| formula | space group | theory | remark | mixing enthalpy with respect to Pmm2 PbCd3Se2Te2 and Pmm2 PbCd3Se2S2 [meV per atom] |
|---|---|---|---|---|
| Cd6Pb2Se4Te3S | Fmm2 | PET-OMat-S (machine-learned potential) | doubtful: the cell and its end members may not have kept one structure | -1.795 |